Calculated properties

aqueous cleavage of the Si-F bond of Si(OSiH3)3-F (a cluster model of fluorinated SiO2) by acid hydrolysis with H3O⁺, 3 further explicit waters, etchant at 1 mol/L, associative path
functional: ωB97M-V/SMD//B3LYP-D4
remark: this method missed its lab check; probably too high, as the hydronium must stay beside the bond
activation free energy at 25 °C (largest rise from the reactants or any earlier minimum): 108.6 kJ/mol
decadic logarithm of the Eyring–Polanyi rate per bond in s⁻¹ at 25 °C with etchant at 1 mol dm⁻³: -6.2
log_10 of the per-bond second-order Eyring rate constant (M⁻¹ s⁻¹) at 25 °C in the dilute limit: -6.2

silicon nitride wet-etch step in which aqueous H3O⁺ breaks the Si-N bond of the model cluster Si(OH)3-NHSiF3 by acid hydrolysis, 3 further explicit waters, etchant at 1 mol/L, associative path
functional: r2SCAN-D4/SMD//B3LYP-D4
remark: this method missed its lab check; probably too high, as the hydronium must stay beside the bond; ωB97M-V's Si-N barriers are far below those from measured etch rates
activation free energy at 25 °C (largest rise from the reactants or any earlier minimum): 77.6 kJ/mol
decadic logarithm of the Eyring–Polanyi rate per bond in s⁻¹ at 25 °C with etchant at 1 mol dm⁻³: -0.8

Si-N bond breaking by OH⁻(aq) in SiCN modeled as a Si(OH)3-NHCH3 cluster, 3 further explicit waters, etchant at 1 mol/L, an alternative to the lowest path found, associative path
functional: ωB97M-V/SMD//B3LYP-D4
remark: this method missed its lab check; ωB97M-V's Si-N barriers are far below those from measured etch rates
activation free energy at 25 °C (largest rise from the reactants or any earlier minimum): 52.7 kJ/mol

reaction in which H2PO4⁻ helps water split the Si–N bond of the silicon nitride model fragment SiF3-N(SiH3)2 in an aqueous medium, 3 further explicit waters, etchant at 1 mol/L, an alternative to the lowest path found, associative path
functional: PBE0-D3(BJ)/SMD//B3LYP-D4
remark: this method missed its lab check; ωB97M-V's Si-N barriers are far below those from measured etch rates
activation free energy at 25 °C (largest rise from the reactants or any earlier minimum): 60.1 kJ/mol

aqueous cleavage of the Si-C bond of Si(OH)3-CH2Cl (a cluster model of a low-k film, as made or after a plasma) by acid hydrolysis with H3O⁺, 3 further explicit waters, etchant at 1 mol/L, an alternative to the lowest path found, associative path
functional: r2SCAN-D4/SMD//B3LYP-D4
remark: this method missed its lab check; probably too high, as the hydronium must stay beside the bond
activation free energy at 25 °C (largest rise from the reactants or any earlier minimum): 184.5 kJ/mol

the aqueous cleavage of the Si-O bond of Si(CH3)3-OH (a cluster model of a low-k organosilicate) by HF with H3O⁺, 3 further explicit waters, etchant at 1 mol/L, its parts already together, direct path with no adduct
functional: PBE0-D3(BJ)/SMD//B3LYP-D4
remark: this method missed its lab check
activation free energy at 25 °C (largest rise from the reactants or any earlier minimum): 61.5 kJ/mol
log10 of the Eyring rate constant per bond (s⁻¹) at 25 °C and 1 M preassociated etchant: 2.0

Ge–H bond-breaking reaction of SiGe with HF in aqueous media (cluster model: GeH2(SiH3)–H), 3 further explicit waters, etchant at 1 mol/L, direct path with no adduct
functional: DLPNO-CCSD(T)/CBS//B3LYP-D4 plus ωB97M-V/SMD solvation
remark: this method missed its lab check; ωB97M-V's barriers for Ge and SiGe are far above those from measured etch rates
activation free energy at 25 °C (largest rise from the reactants or any earlier minimum): 167.0 kJ/mol
decadic logarithm of the Eyring–Polanyi rate per bond in s⁻¹ at 25 °C with etchant at 1 mol dm⁻³: -16.5

Si-H bond breaking in SiF3-H (etch species: OH⁻, solvent: water), 3 further explicit waters, etchant at 1 mol/L, associative path
functional: r2SCAN-D4/SMD//B3LYP-D4
remark: this method missed its lab check
activation free energy at 25 °C (largest rise from the reactants or any earlier minimum): 78.0 kJ/mol
decadic logarithm of the Eyring–Polanyi rate per bond in s⁻¹ at 25 °C with etchant at 1 mol dm⁻³: -0.9